compound & symmetry & case & theory & remark & result & observed \\
\hline
Ti$_{4}$CN$_{3}$ & Pmmm, #47 & - & MACE-MPA-0 (machine-learned potential) & - & shear modulus (Hill average) 193.7 GPa; Young's modulus (Hill average) 469.3 GPa & - \\
LaZn & Pm-3m, #221 & - & PET-OMat-S (machine-learned potential) & - & shear modulus (Hill average) 17.70 GPa; Young's modulus (Hill average) 46.80 GPa; elastic constant C11 52.81 GPa; elastic constant C12 39.16 GPa; elastic constant C44 32.80 GPa; Poisson's ratio (Hill average) 0.322 & - \\
ordered InSe$_{0.75}$S$_{0.25}$ & P3m1, #156 & P3m1-ordered, unlike-pair fraction 0% & PET-OMat-S+D3(BJ) (machine-learned potential) & - & shear modulus (Hill average) 14.65 GPa; Young's modulus (Hill average) 37.40 GPa; elastic constant C11 65.31 GPa; elastic constant C12 23.23 GPa; elastic constant C13 13.33 GPa; elastic constant C33 35.26 GPa & - \\
Zr4Si3Ge & P2/m & - & PET-OMAD-S (machine-learned potential) & - & shear modulus (Hill average) 53.26 GPa; Young's modulus (Hill average) 138.9 GPa & - \\
HfZrGe$_{2}$O$_{8}$ & Pm, #6 & - & MACE-MPA-0 (machine-learned potential) & - & shear modulus (Hill average) 94.25 GPa; Young's modulus (Hill average) 243.5 GPa & - \\
K$_{2}$BiSbTe$_{4}$ & C2/m, #12 & in the Tl$_{2}$BiSbTe$_{4}$ lattice & DFT-PBEsol & - & shear modulus (Hill average) 18.93 GPa; Young's modulus (Hill average) 48.81 GPa; Poisson's ratio (Hill average) 0.289; longitudinal speed of sound in a polycrystal 3.324 km/s; transverse speed of sound in a polycrystal 1.811 km/s & - \\
GaAlAsSb & R3m, #160 & - & PET-OMAD-S+D3(BJ) (machine-learned potential) & - & shear modulus (Hill average) 31.96 GPa; Young's modulus (Hill average) 81.87 GPa; elastic constant C11 111.4 GPa; elastic constant C12 39.82 GPa; elastic constant C13 34.60 GPa; elastic constant C33 119.5 GPa & - \\
GaSc$_{5}$N$_{6}$ & Cm, #8 & - & PET-MAD-S 1.6 (machine-learned potential) & - & shear modulus (Hill average) 65.30 GPa; Young's modulus (Hill average) 171.3 GPa; Poisson's ratio (Hill average) 0.312; longitudinal speed of sound in a polycrystal 7.685 km/s; transverse speed of sound in a polycrystal 4.021 km/s; elastic Debye temperature 570.0 K & - \\
scrutinyite-type SnO$_{2}$ & - & - & vdW-DF & - & shear modulus (Hill average) 66.55 GPa; Young's modulus (Hill average) 172.3 GPa; energy relative to the rutile structure 7.24 meV/atom; Poisson's ratio (Hill average) 0.295; longitudinal speed of sound in a polycrystal 5.991 km/s & SnO2 (P42/mnm): shear modulus 101.7 GPa, Young's modulus 230 GPa (typical, dense ceramic), Poisson's ratio 0.29 (298 K); SnO2 (rutile, P42/mnm): longitudinal speed of sound 6.91 km/s (polycrystal) \\
InGa2As2Sb & P3m1 & - & DFT-PBEsol & doubtful & shear modulus (Hill average) 29.52 GPa; Young's modulus (Hill average) 75.21 GPa; elastic constant C11 97.06 GPa; elastic constant C12 34.77 GPa; elastic constant C13 29.80 GPa; elastic constant C33 116.9 GPa & - \\
21R-SiC & - & - & non-SCC DFTB (tight binding) & - & shear modulus (Hill average) 186.4 GPa; Young's modulus (Hill average) 425.4 GPa; elastic constant C11 461.3 GPa; elastic constant C12 83.62 GPa; elastic constant C13 48.65 GPa; elastic constant C33 494.6 GPa & SiC (phase not stated): shear modulus 192 GPa (ceramic, armour-grade tile, density 3.154 g/cm3, ultrasonic); SiC (α, P63mc): Young's modulus 390 GPa (ceramic, sintered) \\
Sr$_{2}$HfPbO$_{6}$ & P4/mmm, #123 & - & SevenNet-l3i5 (machine-learned potential) & - & shear modulus (Hill average) 72.91 GPa; Young's modulus (Hill average) 184.7 GPa; elastic constant C11 268.8 GPa; elastic constant C12 68.19 GPa; elastic constant C13 63.92 GPa; elastic constant C33 257.9 GPa & - \\
Rb$_{5}$Cd$_{2}$As$_{3}$ & I4/mmm, #139 & - & PET-OMat-S (machine-learned potential) & - & shear modulus (Hill average) 10.38 GPa; Young's modulus (Hill average) 26.21 GPa; elastic constant C11 27.57 GPa; elastic constant C12 16.90 GPa; elastic constant C13 10.35 GPa; elastic constant C33 34.94 GPa & - \\
YGaO$_{3}$ & R32, #155 & - & SevenNet-l3i5+D3(BJ) (machine-learned potential) & - & shear modulus (Hill average) 61.83 GPa; Young's modulus (Hill average) 164.6 GPa; elastic constant C11 277.8 GPa; elastic constant C12 141.2 GPa; elastic constant C13 113.0 GPa; elastic constant C33 203.3 GPa & - \\
Nb$_{4}$VC$_{2}$N$_{3}$ & P-6m2, #187 & - & MACE-MPA-0 (machine-learned potential) & - & shear modulus (Hill average) 139.7 GPa; Young's modulus (Hill average) 370.6 GPa; elastic constant C11 562.9 GPa; elastic constant C12 245.6 GPa; elastic constant C13 232.8 GPa; elastic constant C33 664.5 GPa & - \\
NaLaHf2O6 & P4/mmm & - & MACE-MPA-0 (machine-learned potential) & - & shear modulus (Hill average) 79.46 GPa; Young's modulus (Hill average) 206.8 GPa; elastic constant C11 318.4 GPa; elastic constant C12 79.97 GPa; elastic constant C13 108.8 GPa; elastic constant C33 331.4 GPa & - \\
Cd$_{4}$S$_{2}$SeTe & Cm, #8 & - & SevenNet-0 (machine-learned potential) & - & shear modulus (Hill average) 12.05 GPa; Young's modulus (Hill average) 33.03 GPa & - \\
ordered GaSe$_{0.75}$S$_{0.25}$ & P3m1, #156 & - & DFT (LDA) & - & shear modulus (Hill average) 19.53 GPa; Young's modulus (Hill average) 49.06 GPa; elastic constant C11 107.1 GPa; elastic constant C12 28.34 GPa; elastic constant C13 10.88 GPa & - \\
ordered Ga$_{0.5}$Al$_{0.5}$Sb & Pmn2$_{1}$, #31 & - & MACE-MPA-0+D3(BJ) (machine-learned potential) & - & shear modulus (Hill average) 25.97 GPa; Young's modulus (Hill average) 67.81 GPa; Poisson's ratio (Hill average) 0.306; Vickers hardness (empirical estimate) 3.921 GPa; longitudinal speed of sound in a polycrystal 4.350 km/s; transverse speed of sound in a polycrystal 2.301 km/s & Ga0.5Al0.5Sb (alloy, F-43m): Knoop hardness 335 kgf/mm² (polycrystal) \\
InGa3As4 & P-4m2 & - & DFT-PBEsol & - & shear modulus (Hill average) 36.79 GPa; Young's modulus (Hill average) 92.47 GPa; elastic constant C11 119.2 GPa; elastic constant C12 25.70 GPa; elastic constant C13 45.87 GPa; elastic constant C33 97.09 GPa & - \\
löllingite-type RuAs$_{2}$ & - & - & DFT-PBEsol & - & shear modulus (Hill average) 114.9 GPa; Young's modulus (Hill average) 281.3 GPa & - \\
TiPt$_{2}$Pd & P4mm, #99 & - & MACE-MPA-0 (machine-learned potential) & - & shear modulus (Hill average) 59.39 GPa; Young's modulus (Hill average) 162.5 GPa; elastic constant C11 288.8 GPa; elastic constant C12 127.4 GPa; elastic constant C13 184.6 GPa; elastic constant C33 286.8 GPa & - \\
InGaAlAs$_{3}$ & P3m1, #156 & - & SevenNet-l3i5 (machine-learned potential) & - & shear modulus (Hill average) 27.72 GPa; Young's modulus (Hill average) 71.61 GPa; elastic constant C11 97.40 GPa; elastic constant C12 37.71 GPa; elastic constant C13 35.41 GPa; elastic constant C33 103.3 GPa & - \\
rock-salt MgS & Fm-3m & - & DFT (LDA) & - & shear modulus (Hill average) 63.15 GPa; Young's modulus (Hill average) 150.2 GPa; elastic constant C11 168.4 GPa; elastic constant C12 36.38 GPa; elastic constant C44 61.31 GPa & - \\
ScIn$_{2}$Al$_{3}$N$_{6}$ & P3m1, #156 & - & MACE-MPA-0 (machine-learned potential) & - & shear modulus (Hill average) 61.89 GPa; Young's modulus (Hill average) 164.2 GPa; elastic constant C11 266.6 GPa; elastic constant C12 106.5 GPa; elastic constant C13 91.22 GPa; elastic constant C33 308.9 GPa & - \\
PdRu$_{3}$Ge$_{2}$Si$_{2}$ & Pm, #6 & - & SevenNet-l3i5 (machine-learned potential) & - & shear modulus (Hill average) 56.47 GPa; Young's modulus (Hill average) 152.5 GPa & - \\
NiZn$_{4}$ & Im-3m, #229 & - & PET-OMat-S (machine-learned potential) & - & shear modulus (Hill average) 35.95 GPa; Young's modulus (Hill average) 91.83 GPa; elastic constant C11 103.1 GPa; elastic constant C12 51.43 GPa; elastic constant C44 44.86 GPa; Poisson's ratio (Hill average) 0.277 & - \\
Hf$_{2}$Ta$_{3}$O$_{10}$ & C2/m, #12 & - & MACE-MPA-0 (machine-learned potential) & - & shear modulus (Hill average) 81.68 GPa; Young's modulus (Hill average) 223.9 GPa; Poisson's ratio (Hill average) 0.371; longitudinal speed of sound in a polycrystal 5.996 km/s; transverse speed of sound in a polycrystal 2.718 km/s; elastic Debye temperature 415.2 K & - \\
Hg$_{3}$SeTe$_{2}$ & I-4m2, #119 & in the Cd$_{3}$SeTe$_{2}$ lattice & DFT-PBEsol & - & shear modulus (Hill average) 13.37 GPa; Young's modulus (Hill average) 36.74 GPa; elastic constant C11 72.93 GPa; elastic constant C12 31.12 GPa; elastic constant C13 43.45 GPa; elastic constant C33 57.10 GPa & - \\
Al4P2AsSb & R3m & - & PET-OMat-S (machine-learned potential) & - & shear modulus (Hill average) 36.17 GPa; Young's modulus (Hill average) 91.68 GPa; elastic constant C11 115.8 GPa; elastic constant C12 38.61 GPa; elastic constant C13 36.61 GPa; elastic constant C33 137.1 GPa & - \\
SbBP$_{2}$ & P3m1, #156 & - & PET-MAD-S 1.6 (machine-learned potential) & - & shear modulus (Hill average) 20.55 GPa; Young's modulus (Hill average) 55.68 GPa; elastic constant C11 173.7 GPa; elastic constant C12 37.96 GPa; elastic constant C13 14.50 GPa; elastic constant C33 111.5 GPa & - \\
HfSSe & P3m1, #156 & - & PBE+D3(BJ) & - & shear modulus (Hill average) 27.14 GPa; Young's modulus (Hill average) 65.61 GPa; elastic constant C11 130.6 GPa; elastic constant C12 24.81 GPa; elastic constant C13 8.39 GPa & - \\